Calculated properties

orthorhombic nickel monosilicide (NiSi) (Pmmn, #59), (010)-oriented surface, 11.5 Å film | PBEsol | mean nearest-neighbour (NN) spacing 2.310 angstrom | z_max − z_min of the slab's atomic positions 9.832 angstrom | shortest interatomic distance 2.258 angstrom
trigonal HfZr2CN2 (P-3m1, #164) | r2SCAN | mean density of states in a window of roughly ±0.4 eV centred on E_F 0.278 states/eV per atom
orthorhombic BST50 (BaSrTi2O6) (Amm2, #38), nitrogen dopant on an oxygen site (N_O) (site 1 of 4), 1 in 18 | PBE | calculated largest E_g near the Fermi energy 0.826 eV | calculated electronic gap between occupied and empty levels 0.618 eV; vs lab value: Ba0.5Sr0.5TiO3 (alloy, Pm-3m): optical gap = 3.2 eV (film, spin-coated at 8000 rpm on Si, annealed at 850 C, Tauc plot from reflectance)
Ge2SiN4 (I-42d) | PET-MAD-S 1.6 (machine-learned potential) | V/N 10.6 A^3/atom
cubic Nb6AlGa (Pm-3, #200) | WC | calculated E_gap 0.00 eV
monoclinic Zn2Al5 (C2/m, #12) | PBE | shortest interatomic distance 2.793 angstrom
monoclinic In4Ga2ScAlN8 (C2, #5) | LDA (remark: doubtful) | harmonic average of the effective mass of holes over crystal directions 0.473 m0
ZrTiPd2Si4 (Pm), Bi substituting for Si (site 1 of 4), 1 in 16 | PBE | mean density of states in a window of roughly ±0.4 eV centred on E_F 0.393 states/eV per atom
LuScSiGeO7 (P1) | PBEsol | formation enthalpy -2.93 eV/atom
Mo3VS8 (P-6m2), Br substituting for S (site 2 of 4), 12.5% Br | LDA | net spin magnetic moment per cell 0.000 Bohr magnetons | highest spin magnetic moment among all atomic sites 0.001 Bohr magnetons
monoclinic RuIr5 (100) (C2/m, #12), 4.4 Å film | LDA | surface energy 2.90 J/m^2
γ′-Cu3Al (001), 13.7 Å film | r2SCAN | mean density of states in a window of roughly ±0.2 eV centred on E_F 0.291 states/eV per atom